As measured, unstrained KNbO3 (Amm2) has a static permittivity of 700 (293 K, approximate value). orthorhombic perovskite KNbO3 (+3.38% shear strain between [001] and [100]) was studied in DFT-PBEsol, where its total (electronic + ionic) dielectric constant equals 53.3.
Within DFT-PBEsol, Na2ScInI6 (R3) is found to have a total (electronic + ionic) dielectric constant of 11.9.